According to r²SCAN ΔSCF on r²SCAN+rVV10 geometries, a surface Y atom (bonded to 5 O; 1.4 Å below the adsorbate-free surface's top heavy atom) beside the adsorbed product of the step O-H* + HfCl4 → O-HfCl3* + HCl on bixbyite-phase Y<sub>2</sub>O<sub>3</sub>(111) after hydroxylation, with 3.1 OH/nm² in bridging positions (surface coverage 0.52 nm⁻²) (remark: its lab check passed, but had no case like this; the product may have lower forms; less sure for a transition metal in a compound) has a XPS chemical shift of Y 3d5/2 from the substrate component of 0.36 eV, an initial-state component of the Y 3d5/2 binding energy shift with respect to the substrate line of 0.32 eV and a final-state component of the Y 3d5/2 CLS (referenced to the substrate line) of 0.04 eV.